DFT results

At the PBEsol on HSE06 geometries level, W on Ga's site with added F (charge +2; at the interface; nearest its centre are O at 1.7 Å, F at 1.7 Å and W at 1.7 Å) in a stack of Al$_2$O$_3$ on InGaZnO$_4$ (both amorphous) (remark: atoms' shifts narrowly missed their lab check; one small model of the interface; includes a wider rearrangement of the stack; atoms move off their sites) shows an initial-state Al 2p binding energy shift due to the defect, for a single atom 3.5 Å from the defect centre of 0.32 eV, an initial-state O 1s binding energy shift due to the defect, for a single atom 3.6 Å from the defect centre of 0.74 eV, a defect-induced chemical shift of the oxygen 1s binding energy (initial state, one atom, lower-valued of 2 environments at 3.8 Å from the defect centre) of 0.42 eV, a defect-induced O 1s BE shift without final-state effects (one atom 3.8 Å from the defect center, higher signed value of the 2 site types there) of 0.48 eV and an initial-state O 1s binding energy shift due to the defect, for a single atom 4.1 Å from the defect centre of 0.35 eV.
At the PBEsol on HSE06 geometries level, a regular As-As bond with added 2 H (charge +2; 1.1 Å into the In0.5Ga0.5As from the interface; nearest its centre are H at 1.2 Å, As at 1.9 Å and H at 1.9 Å) in a stack of Al$_2$O$_3$ on the As-terminated (001) face of In$_{0.5}$Ga$_{0.5}$As (remark: atoms' shifts narrowly missed their lab check; one small model of the interface; the alloy is an ordered stand-in; atoms move off their sites) shows an initial-state Al 2p binding energy shift due to the defect, for a single atom 5.3 Å from the defect centre of 0.51 eV and an initial-state O 1s binding energy shift due to the defect, for a single atom 5.6 Å from the defect centre of 0.43 eV.